Computed values

Compound & Symmetry & System & Method & d(Ga–As) of the most stretched bond at tensile strain ε = 15% [angstrom] & d(Ga–As) of the most stretched bond at tensile strain ε = 18% [angstrom] & d(Ga–As) of the most stretched bond at tensile strain ε = 21% [angstrom] & d(Ga–As) of the most stretched bond at tensile strain ε = 24% [angstrom] & d(Ga–As) of the most stretched bond at tensile strain ε = 27% [angstrom] & d(Ga–As) of the most stretched bond at tensile strain ε = 30% [angstrom] \\
\hline
GaAs & F-43m & in uniaxial strain normal to (110), lateral lattice held & r2SCAN meta-GGA & 2.676 & 2.726 & 2.778 & 2.837 & 2.892 & 2.953 \\